PBEsol+DMFT run on Rh3Pt in I4/mmm finished: largest lasting moment of a d shell in the paramagnet = 0.156 μB, largest instantaneous moment of a d shell = 1.317 μB, mass enhancement of the quasiparticles = 1.197
HISS run on BaMg2AgZn in I4mm, (100) surface, 9.1 Å film (remark: doubtful: it includes the strain energy of another functional's geometry) finished: surface energy = 0.63 J/m2
PBEsol run on ZnHgSSe in P2221, no. 17, (110) face, thickness t = 4.1 Å finished: electron affinity = 3.92 eV
MS-B86bl run on Rh2La in P63/mmc, no. 194, (10-10) face, thickness t = 13.9 Å finished: work function = 2.49 eV
PBEsol run on NiSb2 in Pa-3 finished: theoretical band gap = 0.00 eV
PBEsol run on Ca2IrSi in R3m, neutral Ir vacancy, 28-atom cell, from the pure elements finished: defect formation energy = 2.18 eV
PBEsol run on Cd2RbCsSb2 in P-3m1, no. 164, antimony-site tin (Sn_Sb), 1 of 8 replaced (remark: doubtful: the moment doesn't fit the electron count, so bands are partly filled on this k-mesh) finished: net spin moment of the cell = 0.554 μB, largest spin moment on one atom = 0.129 μB
v2-sregTM run on MgBa, slab model of the (101) surface, ~12 Å thick, outermost Ba replaced by Ca finished: work function = 3.01 eV
LDA run on GaIn2La3 in P-3m1, no. 164, (10-10) face, thickness t = 4.7 Å (remark: doubtful: it includes the strain energy of another functional's geometry) finished: surface energy = 1.02 J/m2
r2SCAN run on CuScSe2, slab model of the (110) surface, approximately 11 Å thick, indexed in the unit cell of the ordered structure finished: electron affinity = 4.16 eV
r2SCAN run on CaHfIr in P4/nmm finished: density of states within about 0.4 eV of the Fermi level = 0.867 states/eV per atom
optPBE-vdW run on Zn5Be2S4Se3 in R3m, no. 160, selenium-site bismuth (Bi_Se) (site 1 of 3), 1 of 9 replaced (remark: doubtful: it includes the strain energy of another functional's geometry) finished: substitution energy = 3.32 eV
PBEsol run on ytterbium orthovanadate in I41/amd, no. 141, (110) face, thickness t = 4.9 Å finished: surface energy = 0.72 J/m2
LDA run on Al3Sc2SiGe in Cm, no. 8 finished: energy of formation = -0.57 eV/atom
rVV10 run on Re3Cl8F in P1, no. 1, close dopant pair (remark: doubtful: it relaxed to a cell whose proportions differ from the given one's by over 8%) finished: interaction energy of the pair (negative for attraction) = -0.397 eV
TM run on ordered In2S1.5Se1.5 in C2, no. 5, (100) face, thickness t = 9.8 Å finished: electron affinity = 4.79 eV